DFT results

initially bare Cu(110), then modified (added Cl: 1.4 per nm²), recoil ejection of Cl from the surface, kick along the outward normal to the Cl atom, which has 2 Cl-Cu bonds to the surface and is outermost, 0.72 nm² cell at 0 K; DFT-r2SCAN; mean length of its Cl-Cu bonds to the surface (before the kick) 2.24 Å; net atomic charge from Bader analysis of the Cl atom about to be kicked -0.56 e; average QTAIM charge of the Cu atoms directly bonded to it before the impulse 0.20 e